First-principles data

NbMnPd₁₄ (space group P4/mmm) / r²SCAN + SOC / Mn orbital magnetic moment (spin quantization axis along c): 0.015 μ_B / local orbital moment on Nb for spin quantisation along the a axis: 0.002 μ_B / local orbital moment on Mn for spin quantisation along the a axis: 0.016 μ_B
Ti₅Pd₆Sn (space group Immm) / r²SCAN + SOC / Sn orbital magnetic moment (spin quantization axis along b): -0.001 μ_B / Sn orbital magnetic moment (spin quantization axis along c): -0.002 μ_B
Ti₅MnFe₆ (space group Immm) / r²SCAN + SOC / Mn orbital magnetic moment (spin quantization axis along b): 0.008 μ_B / local orbital moment on Mn for spin quantisation along the a axis: 0.008 μ_B
NiCo₃As₃S₅ (space group R3) / r²SCAN + SOC / local orbital moment on Ni for spin quantisation along the a axis: 0.020 μ_B / local orbital moment on Co for spin quantisation along the a axis: 0.020 μ_B
SrMnC (space group P4/nmm) / r²SCAN + SOC / local orbital moment on Mn for spin quantisation along the a axis: 0.012 μ_B
ZrMn₂C₂ (space group P3̄m1) / r²SCAN + SOC / Mn orbital magnetic moment (spin quantization axis along c): 0.007 μ_B / local orbital moment on Mn for spin quantisation along the a axis: 0.015 μ_B
TlMnScSe₃ (space group Cmcm) / r²SCAN + SOC / μ_orb of Mn (spins ∥ [−0.60 1 0]): 0.023 μ_B / μ_orb of Mn (spins ∥ [1 0.05 0]): 0.022 μ_B
LaFeNiSi2 (space group I-4m2) / r²SCAN + SOC / m_orb(Fe) for M ∥ [1 1̄ 0]: 0.065 μ_B / m_orb(Fe) for M ∥ [110]: 0.062 μ_B